First-principles data

a-InGaZnO₄ model prepared by cooling at 270 K/ps, O atom (of a hydroxyl; neighbours In at 2.12 Å (which has 6 O), In at 2.30 Å (6 O), In at 2.41 Å (4 O); H at 1.022 Å; 1.02 Å from the defect) at interstitial H (charge -1; as a hydroxyl; nearest metals Zn at 2.6 Å, In at 2.7 Å, In at 2.7 Å, In at 2.7 Å and In at 2.9 Å) by r2SCAN (remark: such values missed their lab check; a learned potential made the glass; it may ionize in a larger cell; metals trap two of the electrons, and in HSE06 such forms are almost never as stable as charge +1) => quadrupole coupling C_Q of ¹⁷O -3.49 MHz, field-gradient asymmetry η 0.49